Calculated properties

We ran LAK on Ba₂InAsO₆ (space group Fm3̄m, #225) and found that its heat of formation is -2.34 eV/atom.